Computed values

Compound & System & Functional & Remark & Migration barrier into a neighboring Mo vacancy [eV] \\
\hline
Ru on Mo's site in amorphous Mo2C & mean over sites & r2SCAN & not checked against measurements; a learned potential made the glass; sites were chosen for an easy hop of the host's atom & 0.87 \\
Ir on Mo's site in amorphous MoN & mean over sites & r2SCAN & not checked against measurements; a learned potential made the glass; some hops don't start from their lowest state; some hops end in hardly any well; sites were chosen for an easy hop of the host's atom & 1.09 \\